First-principles data

* (11$\bar{2}$0) ferroelectric lithium metatantalate surface in #161, 5.2 Å thin film: HSE06 conduction band minimum below the vacuum level 1.94 eV
* (10$\bar{1}$0) 2H-aluminum monophosphide surface, 13.4 Å thin film: r²SCAN conduction band minimum below the vacuum level 3.82 eV
* GeSe$_{2}$Sn in #26, two-dimensional crystal, 2L: rev-vdW-DF2 (remark: doubtful) conduction band minimum below the vacuum level 4.16 eV
* Hf$_{3}$S$_{6}$Se$_{2}$Sn, neutral Se$_{S}$ (next to 2 Hf and 1 Sn) in a sheet, calculated in a cell of 36 atoms: r²SCAN conduction band minimum below the vacuum level 6.25 eV
* (010) AlGaInP$_{3}$ surface in #44, 4.0 Å thin film: r2SCAN+rVV10 conduction band minimum below the vacuum level 3.71 eV
* GeSi3 in R3m, (11-20) surface, 7.8 Å film, hydrogen-capped: AM05 conduction band minimum below the vacuum level 3.42 eV
* α-titanous chloride, two-dimensional crystal, 2L: r2SCAN+rVV10 conduction band minimum below the vacuum level 5.29 eV
* H$_{2}$O$_{6}$P$_{2}$Zr in #164, two-dimensional crystal, 1 layer thick: LDA conduction band minimum below the vacuum level 2.42 eV